DFT results

formula, space group, system, theory, remark, result
wurtzite GaN, P63mc, "Sc on Ga's site next to a vacancy of Ga, charge 0, spin 3/2, about Cs symmetry, nucleus: N with 3 Ga at 1.94 to 1.95 Å, 3.61 Å from the atom with the most spin", HSE, -, isotropic hyperfine parameter A_iso of ¹⁴N 12.0 MHz; ¹⁴N anisotropic hyperfine constant b (A∥ = a + 2b) 12.4 MHz; ¹⁴N NQCC 3.96 MHz; electric field gradient asymmetry parameter 0.04; spin-up minus spin-down electron count in the atom's Voronoi cell 0.818 electrons; net s-electron spin within the atom's projector augmented-wave sphere 0.023 electrons
2H-AlN, -, "yttrium dopant on an aluminum site adjacent to the nitrogen self-interstitial, charge +1, spin 1, about C1 symmetry, nucleus: N with 4 Al at 1.85 to 1.91 Å, 3.61 Å from the atom with the most spin", r2SCAN on HSE06 geometries, in a test radical the isotropic part was over 25% off the all-electron value, isotropic hyperfine parameter A_iso of ¹⁴N 3.50 MHz; ¹⁴N anisotropic hyperfine constant b (A∥ = a + 2b) 0.99 MHz
c-BN, -, "oxygen dopant on a nitrogen site adjacent to a silicon dopant on a boron site, charge +1, spin 1/2, about Cs symmetry, nucleus: N with 4 B at 1.51 to 1.57 Å, 1.51 Å from the atom with the most spin, mean of 2 alike", HSE, this charge is never the stable one, isotropic hyperfine parameter A_iso of ¹⁴N 5.88 MHz; ¹⁴N anisotropic hyperfine constant b (A∥ = a + 2b) 1.76 MHz; ¹⁴N NQCC 0.29 MHz; electric field gradient asymmetry parameter 0.24; spin-up minus spin-down electron count in the atom's Voronoi cell 0.034 electrons; net s-electron spin within the atom's projector augmented-wave sphere 0.002 electrons
rutile SnO2, #136, "nitrogen dopant on an oxygen site adjacent to a nitrogen dopant on an oxygen site, charge +1, spin 1/2, about C1 symmetry, nucleus: N with 1 N at 1.42 Å and 3 Sn at 2.14 to 2.23 Å, part of the defect, 1.42 Å from the atom with the most spin", HSE, this charge is never the stable one, isotropic hyperfine parameter A_iso of ¹⁴N 1.36 MHz; ¹⁴N anisotropic hyperfine constant b (A∥ = a + 2b) 9.67 MHz; spin-up minus spin-down electron count in the atom's Voronoi cell 0.179 electrons; net s-electron spin within the atom's projector augmented-wave sphere 0.002 electrons; site-projected net spin of p character (PAW sphere) 0.104 electrons
bixbyite In2O3, -, "nitrogen dopant on an oxygen site adjacent to a vacancy on the indium sublattice, charge 0, spin 1, on the In site with 6 O at a mean 2.19 Å, about C1 symmetry, nucleus: N with 1 O at 1.24 Å and 2 In at 2.50 to 2.54 Å, part of the defect and with the most spin", HSE, -, isotropic hyperfine parameter A_iso of ¹⁴N 22.0 MHz; ¹⁴N anisotropic hyperfine constant b (A∥ = a + 2b) -16.6 MHz; ¹⁴N NQCC 1.72 MHz; electric field gradient asymmetry parameter 0.84; spin-up minus spin-down electron count in the atom's Voronoi cell 1.207 electrons; net s-electron spin within the atom's projector augmented-wave sphere 0.030 electrons
sinoite (Si2N2O), -, "phosphorus dopant on a silicon site adjacent to a phosphorus dopant on a silicon site, charge +1, spin 1/2, about C1 symmetry, nucleus: N with 1 P at 1.67 Å and 2 Si at 1.75 Å, 1.67 Å from the atom with the most spin", r2SCAN on HSE06 geometries, this charge is never the stable one; in a test radical the isotropic part was over 25% off the all-electron value, isotropic hyperfine parameter A_iso of ¹⁴N 31.6 MHz; ¹⁴N anisotropic hyperfine constant b (A∥ = a + 2b) 3.46 MHz
β-Si3N4, -, "mercury dopant on a silicon site, charge -3, spin 1/2, about Cs symmetry, nucleus: N with 2 Si at 1.64 Å and 1 Hg at 2.42 Å, 2.42 Å from the atom with the most spin, mean of 2 alike", DD-PBE0 on HSE06 geometries, this charge is never the stable one, isotropic hyperfine parameter A_iso of ¹⁴N 4.61 MHz; ¹⁴N anisotropic hyperfine constant b (A∥ = a + 2b) 1.90 MHz; ¹⁴N NQCC -1.66 MHz; spin-up minus spin-down electron count in the atom's Voronoi cell 0.035 electrons
MgO, #225, "nitrogen dopant on an oxygen site adjacent to a vacancy on the magnesium sublattice, charge +1, spin 1, about Cs symmetry, nucleus: N with 1 O at 1.30 Å and 1 Mg at 2.17 Å, part of the defect and with the most spin", r2SCAN on HSE06 geometries, in a test radical the isotropic part was over 25% off the all-electron value, isotropic hyperfine parameter A_iso of ¹⁴N 58.2 MHz; ¹⁴N anisotropic hyperfine constant b (A∥ = a + 2b) -20.3 MHz